Computed values

| formula | method | remark | result |
|---|---|---|---|
| Zn on 3C-SiC(001) | r2SCAN with HSE06 band edges | this method failed its lab check | n-type barrier height 0.18 eV; p-type barrier height 2.04 eV |
| a-B0.8La0.2O1.5/GaN interface | r2SCAN with hybrid band edges | a learned potential made the glass; this method failed a lab check: barrier for electrons | conduction band discontinuity (B0.8La0.2O1.5 relative to GaN) 3.482 eV |
| Cu(001)/HfC(110) interface | r2SCAN+rVV10 | - | separation between the metal and substrate slabs 1.89 Å |
| amorphous SiO2/largely crystalline HfO2 with a layer of Th-Ba oxide containing 75% Th and 25% Ba | r2SCAN with HSE06's opening | a learned potential made the glass | calculated electronic band gap of the slab model 4.936 eV |